Calculated properties

crystal & case & theory & remark & soft-mode share of the ionic permittivity along a & soft-mode share of the ionic permittivity along b \\
\hline
Ruddlesden–Popper (RP) compound Sr3Ti2O7 & I4/mmm, zero stress, ideal RP cell axes, a ≤ b & PBEsol & the same calculation in r2SCAN+rVV10 missed its lab check & 0.55 & 0.55 \\
Ruddlesden–Popper (RP) compound Ba3Sn2O7 & I4/mmm, zero stress, ideal RP cell axes, a ≤ b & LDA & the same calculation in r2SCAN+rVV10 missed its lab check & 0.44 & 0.44 \\